DFT results

Calculations on C$_5$FeO$_5$ (C2/c) (at 0.5 GPa) with LDA+U yield a calculated direct gap E$_g$,dir of 3.600 eV. Calculations on In$_2$GaFe$_3$ (P4/mmm) with LDA (remark: doubtful: it relaxed to a cell whose proportions differ from the given one's by over 8%) yield a formation enthalpy of 0.13 eV atom⁻¹. With HSE06, we obtain for In$_7$P$_3$As$_3$Sb (Imm2) (+3.38% shear strain between [100] and [001]) a calculated band-gap energy of 0.47 eV. With r2SCAN, we obtain for TiCa$_4$Ba$_2$O$_8$ (I4/mmm) a mass density of 4.106 g/cm^3, a mean distance to the closest neighbouring atom of 2.272 Å, a lattice parameter along the a axis of 6.994 Å, a lattice parameter c of 10.10 Å and a ⟨d⟩ from the Ca site to its 6 NNs of 2.515 Å. With HSE06, we obtain for Ni$_2$Pt$_2$Fe$_3$Mn$_3$ (P4mm) a density of states within about 0.2 eV of the Fermi energy of 0.319 states/eV per atom, a near-E$_F$ spin polarization of -31.18 % and a maximum local spin moment of 4.085 μ_B. With r2SCAN, we obtain for La3Ir7Pd2 (R-3m) a formation enthalpy of -0.63 eV atom⁻¹. Calculations on C$_4$H$_9$N$_7$ (P2$_1$/m) (at 8 GPa) with HSE06+BSE yield an electron–hole binding energy of the lowest direct excitonic state of 1.616 eV and a real part of the complex refractive index at 589 nm with excitonic effects of 1.895. With MACE-MPA-0 (machine-learned potential), we obtain for HfSbO4 (C2/m) (remark: doubtful: it includes the strain energy of another functional's geometry) a formation enthalpy of -2.25 eV atom⁻¹. Calculations on Co2PdSiO4 (Fmm2) (+3% biaxial strain in the (001) plane) with LDA+U yield a net magnetic moment μ of 0.75 μB/atom. With HSE06, we obtain for Bi$_2$SnCd (Fm$\bar{3}$m) (at 6 GPa) a calculated band-gap energy of 0.00 eV. With r2SCAN, we obtain for CoAg (R-3m) (-0.8% biaxial strain in the (0001) plane) a calculated band-gap energy of 0.00 eV. Calculations on Cd$_3$MnMg$_4$S$_4$Te$_4$ (Cm) (+3% uniaxial strain along [010]) with MACE-MPA-0+D3(BJ) (machine-learned potential) yield a strain energy of 3.224 meV atom⁻¹ and an axial stress under uniaxial loading (tensile positive) of 1.215 GPa.